Simulation summary

crystal, functional, "shortest interfacial C–Ir bond, adsorbate C to surface Ir [Å]", longest C–C bond in the adsorbed species [Å]
CH3CH2CHC adsorbed on the Ir(111) surface, rev-vdW-DF2, 2.00, 1.52